DFT results

| Compound | Case | Method | Remark | Ge 3d5/2 binding energy (referenced to the vacuum level of the adsorbate-free surface, calibrated to one measured line) [eV] | Ge 3d5/2 binding energy shift relative to the substrate peak [eV] |
|---|---|---|---|---|---|
| Ge(100)-(2×1), with one H on each dimer atom | surface Ge atom (bonded to 3 Ge, and to F of the adsorbate; 0.1 Å below the adsorbate-free surface's top heavy atom) beside reacted F2 (split into HF (with H from the slab, with no bond to the surface) and F (on Ge)), coverage 0.78 per nm² | HSE06 ΔSCF on r2SCAN+rVV10 geometries | a 3p hole stands in for the 3d one; other products may be lower | 34.54 | 0.84 |
| Cl-terminated Si0.5Ge0.5(100)-(2×1) (one Cl per dimer atom) | surface Ge atom (bonded to 3 Si, and to C of the adsorbate; 1.9 Å below the adsorbate-free surface's top heavy atom) beside reacted GaEt3 (split into C4H10ClGa (with Cl from the slab, on Cl) and C2H5 (on Ge)), coverage = 0.82/nm2 | PBEsol ΔSCF on r2SCAN+rVV10 geometries | its lab check passed, but had no case like this; one random arrangement of the alloy; a 3p hole stands in for the 3d one; other products may be lower | 34.98 | 0.02 |